At the r2SCAN+U+rVV10 level, RbSr3Cu4Cl12 (space group R32) shows a heat of formation of -1.72 eV per atom.
At the r2SCAN+U level, Sr2NiAsO6 (space group Fm-3m) shows a D(EF) of 0.71 per eV per atom.
According to DFT (r2SCAN), ZrTa6Sn6 (space group P6/mmm) has a Fermi-level density of states g(EF) in the presence of SOC of 0.30 per eV per atom.
According to DFT (r2SCAN), Ba2Ga3Al4Sn (space group P-4m2) (remark: metallic, and in good metals electrons carry most of the heat) has a Pugh's ratio B/G of 1.44, a longitudinal wave speed cL of 4.56 km s⁻¹, a shear sound velocity of 2.74 km s⁻¹, a mean sound speed of 3.03 km s⁻¹, a θD of 313 K and a minimum phonon thermal conductivity of 0.67 W/m-K.
At the r2SCAN+rVV10 level, Tl2Y2PaSe6 (space group C2/m) shows a net magnetic moment μ of 0.09 μB/atom.
At the DFT (r2SCAN) level, VPt3 (space group Pm-3m) shows a bulk modulus of 251 GPa.
According to DFT (r2SCAN), LaYIn4 (space group Imm2) has a La-5d N(EF) per eV per La atom of 0.92, a La-4f N(EF) per eV per La atom of 0.077, an Y-4d N(EF) per eV per Y atom of 1.01, an In-5s N(EF) per eV per In atom of 0.034 and an In-5p N(EF) per eV per In atom of 0.25.
At the DFT (r2SCAN) level, Hf2PdGa (space group Amm2) shows a volume-specific absorption cross-section σ_abs/V of a small sphere in H₂O (400–700 nm) of 18 μm²/μm³ and a volume-specific absorption cross-section σ_abs/V of a small sphere in H₂O (700–1350 nm) of 5.6 μm²/μm³.